germanium disulfide (I-42d, tetragonal), Ir atom occupying a Ge lattice site, 1/10 substitution by r2SCAN -> a 5.723 angstrom, cell parameter along the c axis 8.896 angstrom, mean dopant-site bond length (CN = 4) 2.232 angstrom, relative change in mean atomic volume 0.195 %
Nb4Ru5Zn(110) surface (P4/mmm, tetragonal), film thickness 4.4 Å by r2SCAN+D3(BJ)-ATM (remark: doubtful) -> near-Fermi-level density of states (DOS, window half-width ≈ 0.2 eV) 0.798 states/eV per atom